Computed values

r²SCAN gives amorphous Al62Hf26Ti12 oxide (remark: a learned potential made the glass) a static dielectric constant of 13.0.
r²SCAN predicts that a-Ta0.78Hf0.13Si0.09O2.39 (remark: a learned potential made the glass) has a static dielectric constant of 14.8.
r²SCAN gives a-In0.59Sn0.36Hf0.05O1.71 (remark: a learned potential made the glass) a static dielectric constant of 16.1.
r²SCAN gives a-Zr0.91Ti0.09O2 (remark: a learned potential made the glass) a static dielectric constant of 24.1.
r²SCAN predicts that amorphous aluminum zirconium hafnium oxynitride (Zr/(Al+Zr+Hf) = 0.31, Hf/(Al+Zr+Hf) = 0.2, N/(N+O) = 0.28) (remark: a learned potential made the glass) has a static dielectric constant of 17.5.
r²SCAN gives a-Hf0.52La0.48O1.76 (remark: a learned potential made the glass) a static dielectric constant of 21.3.
r²SCAN predicts that a-Hf0.3Si0.3Ta0.24Nb0.16O2.2 (remark: a learned potential made the glass) has a static dielectric constant of 14.1.
r²SCAN predicts that amorphous Hf50Nb38Ta12 oxide (remark: a learned potential made the glass) has a static dielectric constant of 18.7.
r²SCAN gives a-In0.63Al0.29Zn0.08O1.46 (remark: a learned potential made the glass) a static dielectric constant of 14.0.
r²SCAN gives a-Nb0.39La0.37Ti0.24O2.01 (remark: a learned potential made the glass) a static dielectric constant of 24.4.
r²SCAN gives a-Zn0.68Ga0.24Ge0.08O1.2 (remark: a learned potential made the glass) a static dielectric constant of 11.5.
r²SCAN gives a-Si0.67Ti0.2Li0.13O1.81 (remark: a learned potential made the glass) a static dielectric constant of 5.86.
r²SCAN gives a-Zr0.48Al0.29Ta0.23O1.97 (remark: a learned potential made the glass) a static dielectric constant of 17.6.
r²SCAN predicts that a-Si0.56La0.25Al0.11Ca0.08O1.74 (remark: a learned potential made the glass) has a static dielectric constant of 9.78.
r²SCAN predicts that a-Ge0.14As0.11Sb0.05Se0.7 (remark: a learned potential made the glass) has a static dielectric constant of 10.3.
r²SCAN predicts that a-Zr0.71Ta0.23Hf0.06O2.12 (remark: a learned potential made the glass) has a static dielectric constant of 21.8.
r²SCAN predicts that amorphous In52Ge27W13Ga8 oxide (remark: a learned potential made the glass) has a static dielectric constant of 12.3.
r²SCAN gives amorphous aluminum lanthanum silicon oxynitride (La/(Al+La+Si) = 0.19, Si/(Al+La+Si) = 0.08, N/(N+O) = 0.5) (remark: a learned potential made the glass) a static dielectric constant of 12.8.
r²SCAN gives a-Ti0.74Ta0.19Ba0.07O2.02 (remark: a learned potential made the glass) a static dielectric constant of 30.9.
r²SCAN gives a-Al0.43Hf0.29Ti0.28O1.78 (remark: a learned potential made the glass) a static dielectric constant of 17.6.
r²SCAN predicts that amorphous Ta57Zr43 oxide (remark: a learned potential made the glass) has a static dielectric constant of 22.5.
r²SCAN predicts that a-Hf0.61Al0.27Zr0.12O1.86 (remark: a learned potential made the glass) has a static dielectric constant of 17.9.
r²SCAN predicts that a-Sn0.69Ga0.31O1.84 (remark: a learned potential made the glass) has a static dielectric constant of 14.4.
r²SCAN predicts that a-Si0.8Na0.2O1.7 (remark: a learned potential made the glass) has a static dielectric constant of 5.05.